Simulation summary

[ωB97X-D3(BJ)] transition state of the gas-phase protolysis SiCl(CH3)3 + CH3C(O)OH → Si(CH3)3(OC(CH3)(O)) + HCl, reaction path with 2S+1 = 1: interatomic distance R(H-Cl) of the incipient bond = 1.87 Å, Mayer bond order between the bond-forming H and Cl atoms = 0.26